DFT results

At the HSE06 hybrid DFT level, Ir(Sr) (6-fold site) in O5SiSr3 (space group P4/ncc) (substituted fraction x = 1/12) shows a ΔE_sub of 7.27 eV.
According to r2SCAN meta-GGA, CaClCs2I3 (space group Immm) has a heat of formation of -2.12 eV/atom.
At the PET-OMat-S+D3(BJ) (machine-learned potential) level, neutral Sb(In) (site 1 of 3) in AlGa4In3Sb8 (space group Cm) (48-atom host supercell, chemical potentials taken from the elemental phases) shows a formation energy of 1.31 eV.
At the r2SCAN meta-GGA level, the (1 0 1) surface of CuOSSc (space group P4/nmm) (thickness t = 9.9 Å) shows a specific surface energy of 0.45 J m⁻².
According to r2SCAN meta-GGA, neutral F(i) in F6OsRb2 (space group P-3m1) (27-atom host supercell, chemical potentials taken from the elemental phases) (remark: doubtful: the cells may differ in a second way, such as a distortion that only some of them made, so their differences needn't come from the stated change) has a formation energy of -1.95 eV.
At the r2SCAN meta-GGA level, the (1 0 1) surface of Au3Mg5 (space group I4/mcm) (thickness t = 11.9 Å) shows a density of states N(E) averaged over approximately EF ± 0.2 eV of 0.328 states/eV per atom.
At the GGA-PBEsol level, RhTi2 (space group I4/mmm) shows a heat of formation of -0.64 eV/atom.
According to PET-MAD-S 1.6 (machine-learned potential), GeLaRu2Si (space group I4mm) has a heat of formation of -0.84 eV/atom.